First-principles data

- hydroxylated (101) surface of α-cristobalite SiO2 with 4.9 single silanol groups nm⁻², etch step (*O)3Si(CH3) + O(g) → (*O)3Si(CH2•) + OH(g) (O• taking H), 1.63 nm^2 surface supercell: r²SCAN+rVV10 O-H separation at the saddle point (bond formed in the reaction) 1.49 angstrom, C-H separation at the saddle point (bond broken in the reaction) 1.16 angstrom, lower bound on the magnitude of the transition-state imaginary frequency 81 cm-1